Computed values

Formula & System & Method & IP [eV] \\
\hline
ordered MgI1.25Br0.75 & 2D sheet, isotropic in-plane strain of +3% & PBEsol & 6.67 \\